LAK on r2SCAN geometries predicts that an O atom (bonded to 2 In and 1 Zn; to 2 In, 1 Ga and 1 Zn without the defect; 2.94 Å from the defect) at an O vacancy (charge 0; the missing O was bonded to 1 In and 1 Ga; nearest metals In at 1.6 Å, Ga at 1.6 Å, In at 3.2 Å, Zn at 3.6 Å and Ga at 3.8 Å) in low-density non-crystalline InGaZnO4 (mass density 4.75 g/cm³) (remark: such values missed their lab check; a learned potential made the glass) has a ¹⁷O quadrupolar coupling constant C_Q of 3.61 MHz.